DFT results

r2SCAN+rVV10 predicts that CaLa2Zn8 (Immm) has a calculated E_g of 0.00 eV. PBEsol predicts that GaHf3N2 (P63/mmc, No. 194) has a calculated E_g of 0.00 eV. r2SCAN predicts that La2Pd3Cd (Pnma, No. 62) has a calculated E_g of 0.00 eV. HSE06 gives BiInTe (P21/m) a calculated E_g of 0.88 eV. HSE06 predicts that CdSnSbP (I212121, No. 24) has a calculated E_g of 0.38 eV. HSE06 gives Ba4O3H2 (Cmce, No. 64) a calculated E_g of 3.91 eV. r2SCANh predicts that Zn8SnSi7Sb4As12 (P1) has a calculated E_g of 1.43 eV. r2SCAN predicts that CaNb2O4 (Pmma, No. 51) has a calculated E_g of 1.42 eV. HSE06 predicts that In2SnSe4 (Fddd, No. 70) has a calculated E_g of 1.79 eV. r2SCANh gives Y7AlNb8O32 (P1) a calculated E_g of 4.92 eV. HSE06 gives Ca4RhZr4Ge7O28 (P1, No. 1) a calculated E_g of 2.52 eV. HSE06 predicts that Mg2GaAsN4 (Pmn21) has a calculated E_g of 3.59 eV. HSE06 predicts that Tl3SbS3 (R3m) has a calculated E_g of 2.06 eV. In the lab, it shows a band gap of 1.48 eV (direct). DD-RSH-CAM with spin-orbit coupling gives MgMo3S4 (P-1) a calculated E_g of 1.84 eV. r2SCAN+rVV10 predicts that Bi2SeS2 (R-3m, No. 166) has a calculated E_g of 1.05 eV. HSE06 gives SrLa2WO7 (P21/c, No. 14) a calculated E_g of 4.28 eV. PBEsol predicts that Y2Co3Si (R-3m, No. 166) has a calculated E_g of 0.00 eV. r2SCAN+U gives VW7(P2O7)8 (P-1) a calculated E_g of 1.36 eV. evGW0 gives HgCd24Be7O32 (Cm) a calculated E_g of 1.90 eV. DD-RSH-CAM with spin-orbit coupling predicts that Ba3Bi2O8 (R-3m) has a calculated E_g of 4.38 eV. LDA gives Pt2Ge5 (C2/c, No. 15) a calculated E_g of 0.00 eV. B3LYP predicts that PbZn15O16 (Cm, No. 8) has a calculated E_g of 2.65 eV. HSE06 gives K2Ag2GeSe4 (Fddd, No. 70) a calculated E_g of 2.07 eV. In the lab, K2Ag2GeSe4 (orthorhombic) shows a band gap of 2.0 eV. HSE06+D3 predicts that Bi4MgTe7 (P-3m1, No. 164) has a calculated E_g of 0.77 eV.